Calculated properties

We ran ωB97M-V/SMD//B3LYP-D4 on the second transition state in the aqueous cleavage of the Si-O bond of Si(OH)3-OSi(OH)3 (a cluster model of SiO2) by acid hydrolysis with H3O⁺ (1 further explicit water, etchant at 1 mol/L, associative path; at this point: Si-O breaks and H transfer) and found that its Si-O Wiberg bond order (bond to the leaving group) is 0.22, its intrinsic atomic orbital charge on the central Si is 1.93 e and its intrinsic atomic orbital charge on the leaving O is -0.84 e.
We ran ωB97M-V/SMD//B3LYP-D4 on the first transition state in the aqueous cleavage of the Si-O bond of Si(OSiH3)(CH3)2-OSiH3 (a cluster model of a low-k organosilicate) by OH⁻ (3 further explicit waters, etchant at 1 mol/L, associative path; at this point: Si-O forms) and found that its Si-O Wiberg bond order (bond to the leaving group) is 0.70, its intrinsic atomic orbital charge on the central Si is 1.68 e, its intrinsic atomic orbital charge on the leaving O is -1.00 e and its Si-O Wiberg bond order (forming bond) is 0.16.
We ran ωB97M-V/SMD//B3LYP-D4 on the transition state in the aqueous cleavage of the Si-O bond of Si(CH3)-O at a corner of the cage Si4O6, whose other corners bear H (a cluster model of a low-k organosilicate) by water (3 further explicit waters, in pure water, direct path with no adduct; at this point: Si-O forms, Si-O breaks and 4 H transfers) and found that its Si-O Wiberg bond order (bond to the leaving group) is 0.40, its intrinsic atomic orbital charge on the central Si is 1.73 e, its intrinsic atomic orbital charge on the leaving O is -1.03 e and its Si-O Wiberg bond order (forming bond) is 0.55.
When the first transition state in the aqueous cleavage of the Si-O bond of Si(OSiH3)F2-OSiH3 (a cluster model of SiO2) by HF with acetic acid (3 further explicit waters, etchant at 1 mol/L, its parts already together, associative path; at this point: Si-F forms) is calculated with ωB97M-V/SMD//B3LYP-D4, the Si-O Wiberg bond order (bond to the leaving group) is 0.74, the intrinsic atomic orbital charge on the central Si is 2.02 e, the intrinsic atomic orbital charge on the leaving O is -1.01 e and the Si-F Wiberg bond order (forming bond) is 0.20.
When the first transition state in the aqueous cleavage of the Si-O bond of Si(OSiH3)(OH)2-OSiH3 (a cluster model of SiO2) by H2O2 (keeping its O-O bond) (3 further explicit waters, etchant at 1 mol/L, associative path; at this point: Si-O forms and H transfer) is calculated with ωB97M-V/SMD//B3LYP-D4, the Si-O Wiberg bond order (bond to the leaving group) is 0.64, the intrinsic atomic orbital charge on the central Si is 1.86 e, the intrinsic atomic orbital charge on the leaving O is -1.00 e and the Si-O Wiberg bond order (forming bond) is 0.38.
We ran ωB97M-V/SMD//B3LYP-D4 on the sixth transition state in the aqueous cleavage of the Si-O bond of Si(NH2)2(OH)-OSiH3 (a cluster model of silicon oxynitride) by water (helped by H3PO4) (3 further explicit waters, etchant at 1 mol/L, associative path; at this point: Si-O forms) and found that its Si-O Wiberg bond order (bond to the leaving group) is 0.67, its intrinsic atomic orbital charge on the central Si is 1.82 e, its intrinsic atomic orbital charge on the leaving O is -1.03 e and its Si-O Wiberg bond order (forming bond) is 0.10.
We ran ωB97M-V/SMD//B3LYP-D4 on the first transition state in the aqueous cleavage of the Si-O bond of Si(OH)F2-OSiH3 (a cluster model of SiO2) by HF2⁻ with NH4⁺ (3 further explicit waters, etchant at 1 mol/L, its parts already together, associative path; at this point: Si-F forms) and found that its Si-O Wiberg bond order (bond to the leaving group) is 0.73, its intrinsic atomic orbital charge on the central Si is 2.00 e, its intrinsic atomic orbital charge on the leaving O is -1.02 e and its Si-F Wiberg bond order (forming bond) is 0.23.
When the third transition state in the aqueous cleavage of the Si-O bond of SiF3-OSiH3 (a cluster model of SiO2) by F⁻ (3 further explicit waters, etchant at 1 mol/L, associative path; at this point: 3 H transfers) is calculated with ωB97M-V/SMD//B3LYP-D4, the Si-O Wiberg bond order (bond to the leaving group) is 0.48, the intrinsic atomic orbital charge on the central Si is 1.96 e and the intrinsic atomic orbital charge on the leaving O is -0.99 e.
When the fourth intermediate in the aqueous cleavage of the Si-O bond of Si(OSiH3)F2-OSiH3 (a cluster model of SiO2) by F⁻ with NH4⁺ (3 further explicit waters, etchant at 1 mol/L, its parts already together, associative path; at this point: adduct) is calculated with ωB97M-V/SMD//B3LYP-D4, the Si-O Wiberg bond order (bond to the leaving group) is 0.33, the intrinsic atomic orbital charge on the central Si is 1.93 e and the intrinsic atomic orbital charge on the leaving O is -0.84 e.
When the second intermediate in the aqueous cleavage of the Si-O bond of Si(NH2)(OH)2-OSiH3 (a cluster model of silicon oxynitride) by acid hydrolysis with H3O⁺ (3 further explicit waters, etchant at 1 mol/L, associative path; at this point: adduct) is calculated with ωB97M-V/SMD//B3LYP-D4, the Si-O Wiberg bond order (bond to the leaving group) is 0.68, the intrinsic atomic orbital charge on the central Si is 1.87 e and the intrinsic atomic orbital charge on the leaving O is -1.02 e.
We ran ωB97M-V/SMD//B3LYP-D4 on the intermediate in the aqueous cleavage of the Si-O bond of Si(CH(CH3)2)(OH)2-OSiH3 (a cluster model of a low-k film or a silane's monolayer) by F⁻ (3 further explicit waters, etchant at 1 mol/L, associative path; at this point: adduct) and found that its Si-O Wiberg bond order (bond to the leaving group) is 0.55, its intrinsic atomic orbital charge on the central Si is 1.78 e, its intrinsic atomic orbital charge on the leaving O is -1.04 e and its Si-F Wiberg bond order (new bond) is 0.41.
When the first transition state in the aqueous cleavage of the Si-O bond of Si(CH(CH3)2)(OH)2-OSiH3 (a cluster model of a low-k film or a silane's monolayer) by HF2⁻ (3 further explicit waters, etchant at 1 mol/L, associative path; at this point: Si-F forms) is calculated with ωB97M-V/SMD//B3LYP-D4, the Si-O Wiberg bond order (bond to the leaving group) is 0.63, the intrinsic atomic orbital charge on the central Si is 1.78 e, the intrinsic atomic orbital charge on the leaving O is -1.03 e and the Si-F Wiberg bond order (forming bond) is 0.22.
We ran ωB97M-V/SMD//B3LYP-D4 on the first transition state in the aqueous cleavage of the Si-O bond of Si(OSiH3)F2-OSiH3 (a cluster model of SiO2) by HF2⁻ with NH4⁺ (3 further explicit waters, etchant at 1 mol/L, its parts already together, associative path; at this point: Si-F forms) and found that its Si-O Wiberg bond order (bond to the leaving group) is 0.75, its intrinsic atomic orbital charge on the central Si is 2.02 e, its intrinsic atomic orbital charge on the leaving O is -1.01 e and its Si-F Wiberg bond order (forming bond) is 0.17.
When the transition state in the aqueous cleavage of the Si-O bond of Si(CH3)3-OSi(CH3)2(OSi(CH3)3) by acid hydrolysis with H3O⁺ (3 further explicit waters, etchant at 1 mol/L, direct path with no adduct; at this point: Si-O forms and Si-O breaks) is calculated with ωB97M-V/SMD//B3LYP-D4, the Si-O Wiberg bond order (bond to the leaving group) is 0.46, the intrinsic atomic orbital charge on the central Si is 1.51 e, the intrinsic atomic orbital charge on the leaving O is -0.82 e and the Si-O Wiberg bond order (forming bond) is 0.17.
When the intermediate in the aqueous cleavage of the Si-O bond of Si(OH)3-OSi(OH)F2 (a cluster model of SiO2) by F⁻ (3 further explicit waters, etchant at 1 mol/L, associative path; at this point: adduct) is calculated with ωB97M-V/SMD//B3LYP-D4, the Si-O Wiberg bond order (bond to the leaving group) is 0.52, the intrinsic atomic orbital charge on the central Si is 1.91 e, the intrinsic atomic orbital charge on the leaving O is -1.04 e and the Si-F Wiberg bond order (new bond) is 0.47.
When the second intermediate in the aqueous cleavage of the Si-O bond of Si(OSi(OH)3)(OH)2-OSi(OH)3 (a cluster model of SiO2) by HF with H3O⁺ (3 further explicit waters, etchant at 1 mol/L, its parts already together, associative path; at this point: adduct) is calculated with ωB97M-V/SMD//B3LYP-D4, the Si-O Wiberg bond order (bond to the leaving group) is 0.65, the intrinsic atomic orbital charge on the central Si is 1.93 e, the intrinsic atomic orbital charge on the leaving O is -1.02 e and the Si-F Wiberg bond order (new bond) is 0.42.